Computed values

Li2RaGeSe4 in I-42m, neutral V_{Ra}, 32-atom cell by r²SCAN (remark: doubtful) → total spin magnetic moment of the cell 1.925 μ_B
SrNi2TeO6 in R3, neutral V_{Te}, 40-atom cell by r2SCAN+rVV10 (remark: doubtful: a label or description may not fit the structure that was computed) → total spin magnetic moment of the cell 2 μ_B, maximum spin magnetic moment on a single atom 1.685 μ_B
zinc bismuth vanadium oxide Zn2BiVO6 in P-1, Ge_{Bi}, 1 in 4 by GGA-PBEsol → total spin magnetic moment of the cell 1 μ_B, maximum spin magnetic moment on a single atom 0.161 μ_B
calcium magnesium copper phosphide Ca3Mg2Cu2P4 in P-3m1, neutral V_{P} (7-fold site), 33-atom cell by r²SCAN → total spin magnetic moment of the cell 0.973 μ_B, maximum spin magnetic moment on a single atom 0.031 μ_B